At the DFT-PBEsol level, Sn2CoFe4 (R-3m) shows a formation energy from the elements of 0.03 eV/atom.
At the OFR2 level, U2N3 (P-3m1) shows a formation energy from the elements of -1.63 eV/atom. Experiment gives U2N3 (Ia-3) a formation enthalpy of -169.4 kcal/mol (298 K, dissociation pressure).
At the DFT-r2SCAN level, Ga6NP4As (P3m1) shows a formation energy from the elements of -0.38 eV/atom.
According to DFT-HSE06, Zr4PdNi (I422) has a formation energy from the elements of -0.39 eV/atom.
At the DFT-r2SCAN level, FeCo2Ni9 (P4/mmm) shows a formation energy from the elements of -0.03 eV/atom.
According to DFT-r2SCAN, HgRh3La2 (R-3m) has a formation energy from the elements of -0.61 eV/atom.
According to DFT-r2SCAN, HfNbGaC (Pm) has a formation energy from the elements of -0.75 eV/atom.
At the SevenNet-l3i5 (machine-learned potential) level, Cu3V (P6_3/mmc) shows a formation energy from the elements of 0.17 eV/atom.